Computed values

Within HSE06 on r2SCAN geometries, an H atom (neighbours Zn at 1.72 Å (which has 3 O), In at 2.02 Å (5 O); nearest O at 2.49 and 2.64 Å) at an O vacancy with one H 4.3 Å away (charge -1; as H on metal; the missing O was bonded to 2 In and 2 Zn; the metals nearest to the vacant site are In at 1.7 Å, Zn at 1.9 Å, Zn at 2.0 Å, Zn at 2.6 Å and Zn at 3.3 Å) in amorphous In-Ga-Zn oxide (In:Ga:Zn = 1:1:2) (remark: such values missed their lab check, which had only other elements; a learned potential made the glass; it may ionize in a larger cell; metals trap two of the electrons, and in HSE06 such forms are almost never as stable as charge +1; includes a lasting rearrangement of the glass) is found to have a nuclear quadrupole coupling constant C_Q of ²H of 0.059 MHz and an EFG asymmetry parameter η of 0.14.
Within r²SCAN, an H atom (neighbours In at 1.71 Å (which has 4 O), Zn at 2.05 Å (4 O); nearest O at 2.31 and 2.39 Å) at an O vacancy with one H 3.3 Å away (charge -1; as H on metal; the missing O was bonded to 2 In and 2 Zn; the metals nearest to the vacant site are In at 1.6 Å, Zn at 1.8 Å, Zn at 2.0 Å, Zn at 2.3 Å and Zn at 3.6 Å) in amorphous phase of In-Ga-Zn-O with 5:1:6 cation stoichiometry (remark: such values missed their lab check, which had only other elements; a learned potential made the glass; it may ionize in a larger cell; metals trap two of the electrons, and in HSE06 such forms are almost never as stable as charge +1) is found to have a nuclear quadrupole coupling constant C_Q of ²H of 0.076 MHz and an EFG asymmetry parameter η of 0.02.
Within r²SCAN, an H atom (neighbours In at 1.79 Å (which has 4 O), Ga at 2.09 Å (4 O); nearest O at 2.38 and 2.52 Å) at interstitial H (charge -1; as H on metal; nearest metals In at 1.8 Å, Ga at 2.1 Å, In at 2.7 Å, In at 2.9 Å and In at 3.3 Å) in amorphous indium-gallium oxide (3:1 In:Ga) (remark: such values missed their lab check, which had only other elements; a learned potential made the glass; usually not the lowest form at this charge) is found to have a nuclear quadrupole coupling constant C_Q of ²H of 0.047 MHz and an EFG asymmetry parameter η of 0.30.
An H atom (of a hydroxyl; nearest O at 0.990 and 1.84 Å; its O has Zn at 2.02 Å (which has 4 O), Zn at 2.06 Å (4 O), In at 2.20 Å (5 O)) at interstitial H (charge +1; as a hydroxyl; nearest metals Zn at 2.4 Å, Zn at 2.4 Å, Zn at 2.6 Å, Zn at 2.6 Å and In at 2.6 Å) in amorphous In-Zn oxide (In:Zn = 1:3) was studied in r²SCAN (remark: such values missed their lab check, which had only other elements; a learned potential made the glass), where its nuclear quadrupole coupling constant C_Q of ²H equals 0.220 MHz and its EFG asymmetry parameter η equals 0.05.